compound & theory & remark & activation energy for migration of the Pb–vacancy pair on Rh sites [eV] \\
\hline
bulk diffusion of Pb in Rh & RPBE & the same calculation in r2SCAN missed its lab check & 1.80 \\